[r²SCAN] diamond-cubic germanium in Fd3̄m, Sb_Ge–Al_Ge complex, at the measured lattice, charge 0, C3v symmetry, atom: the defect's Al, with 3 Ge and 1 Sb as neighbours: on-site force constant along the stiffest axis (all other atoms fixed) = 12.2 eV/Å², self-force constant along the middle principal axis with the rest of the lattice frozen = 12.2 eV/Å², smallest eigenvalue of the on-site force-constant matrix with all other atoms held fixed = 9.53 eV/Å²
[r²SCAN] bixbyite indium(III) oxide, Ru_In, In(S₆) site, +2 charge state, 3 unpaired electrons: separation between the ruthenium atom and each of its 6 nearest oxygen atoms = 1.98 Å, stretching force constant between ruthenium and each of its 6 nearest oxygen atoms = 7.0 eV/Å²